Crystal & Case & Functional & Remark & Harmonic vibrational frequency [cm^-1] \\
\hline
α-cristobalite SiO2(101) with 4.9 single silanols per nm² & band of the rock of CH2 bonded to two C (mixed with the Si-O stretch of OH bonded to Ir and Si; bend of CH bonded to two C and Ir; the 2nd highest in wavenumber of 5 such; one mode per cell) at the reacting site after the step O-H* + Ir(EtCp)(cod) → O-Ir(cod)* + EtCpH (cod = 1,5-cyclooctadiene), 1.6 nm² cell & rev-vdW-DF2 & such values missed their lab check in r2SCAN+rVV10; the product may have lower forms & 826 \\